Simulation summary

HISS gives an O vacancy near the interface of monoclinic HfO2(001) on amorphous SiO2 (0.7 Å into the monoclinic HfO2 from interface 1) (remark: one site in one model; the same calculation in HSE06 missed its lab check) a transition level above valence band of monoclinic HfO2 (+2/+1) of 4.47 eV and a transition level above valence band of monoclinic HfO2 (+1/0) of 5.15 eV.